First-principles data

orthorhombic gallium orthoniobate (Pmc2₁), under +2.25% shear between [100] and [010]
functional: DFT-PBE
hole mass (harmonic mean over directions): 3.775 m_e

2H-gallium monophosphide
functional: WC
hole mass (harmonic mean over directions): 0.242 m_e
shear modulus (Hill average): 49.62 GPa
Young's modulus (Hill average): 125.1 GPa
elastic constant C11: 159.5 GPa
elastic constant C12: 57.80 GPa
experiment: GaP (F-43m): hole mass 0.6 m_e (weighted average), shear modulus 56.5 GPa, Young's modulus 140 GPa

CsCl-type thallium monobromide (Pm-3m)
functional: DFT (LDA)
hole mass (harmonic mean over directions): 0.252 m_e
experiment: hole mass 0.7 m_e (cubic, polaron)

orthorhombic ordered GaP₀.₄As₀.₆ (Imm2)
functional: DFT-PBEsol
hole mass (harmonic mean over directions): 0.143 m_e

rhombohedral CaZn₃O₄ (R3m), [11-20] axis strained uniaxially by -3.6%
functional: DFT-PBE
hole mass (harmonic mean over directions): 1.101 m_e

SrAgSCl (P4/nmm)
functional: DFT-r2SCAN
hole mass (harmonic mean over directions): 0.977 m_e

monoclinic ordered W₀.₂₅Mo₀.₇₅O₃ (Pm), under +0.75% shear between [010] and [100]
functional: DFT (LDA)
hole mass (harmonic mean over directions): 1.698 m_e

trigonal CdB₂I₈ (P-3m1)
functional: PBE+D3(BJ)
remark: doubtful
hole mass (harmonic mean over directions): 1.034 m_e

hexagonal BaAlBO₃F₂ (P-62c), [0001] axis strained uniaxially by -0.75%
functional: WC
remark: doubtful
hole mass (harmonic mean over directions): 4.187 m_e

orthorhombic ordered Sn₀.₅Ge₀.₅Se (Pmc2₁)
functional: DFT (LDA)
hole mass (harmonic mean over directions): 0.375 m_e

WMoTe4 (P-6m2), +3% biaxial strain in the (0001) plane
functional: DFT (LDA)
hole mass (harmonic mean over directions): 1.107 m_e

PbCd4S5 (C2/m)
functional: DFT-r2SCAN
hole mass (harmonic mean over directions): 0.496 m_e

SnSi11 (Cm), -2.25% uniaxial strain along [001], other dimensions held
functional: DFT-PBE
hole mass (harmonic mean over directions): 0.214 m_e
energy relative to the unstrained cell: 5.796 meV/atom
uniaxial stress, positive in tension: -3.910 GPa

trigonal Rb₄HfPtBr₁₂ (P-3m1)
functional: DFT-PBE
remark: doubtful
hole mass (harmonic mean over directions): 2.826 m_e

tetragonal zirconium(IV) silicate (I4₁/amd), biaxially strained by +1% in the (100) plane
functional: DFT-PBEsol
hole mass (harmonic mean over directions): 2.336 m_e
energy relative to the unstrained cell: 3.212 meV/atom
mean in-plane stress, positive in tension: 5.009 GPa

tetragonal Ca₂TiSnO₆ (P4mm)
functional: SCAN
remark: doubtful
hole mass (harmonic mean over directions): 1.562 m_e